r²SCAN predicts that an O atom (bonded to 1 In and 3 Zn at 1.99 to 2.24 Å) in amorphous InGaZnO_x (In/Ga/Zn molar ratio 2/1/2) (defect-free, quenched sample 3) (remark: such values missed their lab check; a learned potential made the glass) has a ¹⁷O quadrupolar coupling constant C_Q of -3.55 MHz and a quadrupolar asymmetry parameter ηQ of 0.44.

r2SCAN+rVV10//rev-vdW-DF2 predicts that *CH₃C(O)₂CHC(CH₃)O + *O → *CH₃C(O)₂CHC(CH₂)O + *OH on Ru(10-11) (remark: not checked against measurements) has a reaction energy with each species adsorbed separately of 0.01 eV.

HSE06 on r2SCAN geometries gives an In atom (bonded to 6 O; 3.60 Å from the defect) at an O vacancy (charge +2; the missing O was bonded to 4 Zn; nearest metals Zn at 1.9 Å, Zn at 2.3 Å, Zn at 2.3 Å, Zn at 2.6 Å and Zn at 3.1 Å) in amorphous In-Zn oxide (In:Zn = 1:5) (remark: such values missed their lab check, which had only other elements; a learned potential made the glass) a quadrupole coupling constant C_Q of ¹¹⁵In of 112 MHz.

rev-vdW-DF2 gives a single substitutional O impurity in the surface plane of Cu(100) (O relaxes off the site) (remark: this method missed its lab check on pure metals) a substitutional formation energy E_f (μ_O from gaseous H₂O minus H₂, μ_Cu from bulk solid Cu) of 0.83 eV and a segregation energy relative to the equivalent site 5.4 Å below the surface (negative if this site is favored) of -1.72 eV.

ωB97X-D3(BJ) gives gaseous FeI2⁻ (quartet, anion of: iron diiodide) a Hirshfeld charge q(Fe) of -0.13 e, a per-atom I Hirshfeld charge of -0.44 e, a Hirshfeld Nα − Nβ for the Fe atom of 2.89 and a Hirshfeld spin density on each iodine atom of 0.06.

r²SCAN predicts that an In atom (neighbours O at 2.01, 2.02, 2.10 and 2.24 Å; nearest metal Zn at 3.09 Å; 2.17 Å from the defect) at an O vacancy (charge +2; the missing O was bonded to 2 In and 1 Ga; nearest metals In at 2.2 Å, Ga at 2.3 Å, In at 2.4 Å, In at 3.3 Å and Ga at 3.6 Å) in amorphous InGaZnO4 of low density (5.53 g/cm³) (remark: not checked against measurements; a learned potential made the glass; without the cell's charged background, about 0.2 eV higher per unit of positive charge; with the core hole its sign may differ) has an initial-state contribution to the In 1s binding energy shift from the average over In atoms in the defect-free film of 0.90 eV and an initial-state In 1s core-level binding energy shift relative to the same atom in the defect-free structure of 0.76 eV.

r2SCAN + spin-orbit coupling + Boltzmann transport with a constant mean free path predicts that Al2 Co1 Y1 (#63) (r2SCAN structure, axes a < c < b) (remark: not checked against measurements) has an orbital magnetoresistance with the field perpendicular to the current (three-axis average, field × mean free path = 100 T nm) of 2.0 %, an orbital magnetoresistance with the field perpendicular to the current (three-axis average, field × mean free path = 1000 T nm) of 46 %, an orbital magnetoresistance with field parallel to current (average of three axes, B times mean free path = 100 T nm) of 0.43 % and an orbital magnetoresistance with field parallel to current (average of three axes, B times mean free path = 1000 T nm) of 11 %.

B2GP-PLYP-D3(BJ)//ωB97X-D3(BJ) gives the electron-induced heterolytic cleavage CrOF₄ → CrOF₃⁺ + F⁻ in the gas phase (remark: not checked against measurements) a minimum energy thermochemically required for the reaction at 0 K of 9.36 eV.

PBEsol ΔSCF on r2SCAN+rVV10 geometries gives a C atom (in C5H7O2; bonded to 3 H and C; one of 2 alike) of reacted acetylacetone (enol) (split into C5H7O2 (on Zn) and H (on O)) on hydroxyl-terminated wurtzite ZnO(0001) with bridging OH at a surface density of 5.6 nm⁻² (coverage 0.92 per nm²) (remark: the slab has an unscreened polarization field; the slab's own field lowers the top's lines by roughly 0.2 eV against the substrate's; other products may be lower) a C 1s BE (vs. E_vac of the adsorbate-free surface, one-point calibration to experiment) of 288.87 eV.

r2SCAN+rVV10 predicts that the reaction NH2* + BuSH → SBu* + NH3 (BuSH = butanethiol) on amorphous Si2N2O with 1.7 NH2, 3.4 OH and 3.4 NH per nm² (1.18 nm² cell) (remark: not checked against measurements; its edge-sharing tetrahedra may be unusually reactive; one patch of a glass that a learned potential made; the slab has a lower form) has a net reaction energy with reactants and products at infinite separation of -0.24 eV.

r2SCAN ΔSCF on HSE06 geometries predicts that a C atom (bonded to 1 C at 1.60 Å and 3 Si at 1.88 to 1.92 Å; 1.2 Å from the defect's centre; 1.3 Å into the 4H-SiC from the interface at the Si face (0001) of 4H-SiC) at a regular C-C bond with added H (charge -1; 0.5 Å into the 4H-SiC from the interface at the Si face (0001) of 4H-SiC) in a stack of SiO₂ on the polar planes of SiC (4H polytype, model 4) (remark: atoms' shifts narrowly missed their lab check; one small model of the interface; the named bond stays whole, and another breaks) has a ΔBE (C 1s, same atom, with defect minus without) of -0.66 eV.

r2SCAN with a full core hole predicts that an O atom (neighbours Zn at 1.79 Å (which has 3 O), In at 2.06 Å (5 O), In at 2.06 Å (5 O); 3.19 Å from the defect) at an O vacancy (charge +2; the missing O was bonded to 2 In, 1 Ga and 1 Zn; nearest metals In at 2.1 Å, In at 2.3 Å, Ga at 2.4 Å, Zn at 2.9 Å and Ga at 3.3 Å) in amorphous In-Ga-Zn oxide (In:Ga:Zn = 3:1:2) (1 eV broadening, energy scale calibrated to ZnO's measured peak) (remark: such values missed their lab check; a learned potential made the glass; includes a lasting rearrangement of the glass) has an O K-edge absorption onset at a cross section of 0.25 Mb of 531.64 eV, an E_centroid (O K-edge XAS, 528–548 eV) of 538.55 eV, an energy position of peak 1 of 2 in the O K-edge X-ray absorption near-edge structure of 533.4 eV and an O K-edge absorption peak energy (2nd of 2 peaks) of 540.8 eV.